Computed values

Crystal, Space group, System, Theory, Remark, ω_max(Γ) [cm-1]
ordered KLiSe₀.₅Te₀.₅, "P4mm, #99", "uniaxial [110] strain of +2.4%, laterally clamped", DFT (LDA), without LO-TO splitting, 353
GaAl3As2P2, P3m1, -, hybrid DFT (HSE06), without LO-TO splitting, 448
SrMn₂NAs, "Cmcm, #63", -, DFT (PBEsol), without LO-TO splitting, 735
AuLaO₂, "R3̄m, #166", -, DFT (r2SCAN), without LO-TO splitting, 638
YScB₄, "P6/mmm, #191", -, hybrid DFT (HSE06), without LO-TO splitting, 770
Al₇P₂As₃Bi₂, "R3m, #160", -, DFT (r2SCAN), without LO-TO splitting, 439
Sc2Mn2Ni3Ru, Fmmm, -, SevenNet-l3i5 (machine-learned potential), without LO-TO splitting, 304
YZrIr₂Al, "I4̄m2, #119", -1.2% strain applied along the [001] axis, DFT (r2SCAN), without LO-TO splitting, 331
NbRu3B, Pm-3m, -, rev-vdW-DF2, without LO-TO splitting, 688
B2NP, Pmn21, -, DFT (PBEsol), without LO-TO splitting, 996
AlB2-type NbB2, P6/mmm, +2.4% shear strain between [11-20] and [0001], MACE-MPA-0 (machine-learned potential), without LO-TO splitting, 761
Ga₃BP₄, "P4̄m2, #115", +2.25% biaxial strain parallel to (001), GFN1-xTB (tight binding), without LO-TO splitting, 565